ZrSc3Au4 (I4mm)
functional: revTPSS
remark: doubtful: it includes the strain energy of another functional's geometry
energy relative to the composition-weighted average of ZrAu and ScAu in their P4/nmm forms: 31.55 meV/atom